Computed values

| crystal | case | functional | remark | initial-state W 4f binding energy shift relative to the same atom in the defect-free structure [eV] | final-state relaxation contribution to the W 4f BE shift vs. the same atom with no defect [eV] |
|---|---|---|---|---|---|
| amorphous HfO2 on monolayer WS2 | W atom (bonded to 5 S at 2.37 to 2.41 Å; 2.4 Å from the defect's centre; 3.0 Å into the monolayer WS2 from the other interface) at an S vacancy (charge -1; spin moment 1 μB; 1.5 Å into the monolayer WS2 from the interface) in a stack | PBEsol ΔSCF on HSE06+D3(BJ) geometries | atoms' shifts narrowly missed their lab check; one small model of the interface | -0.73 | -0.07 |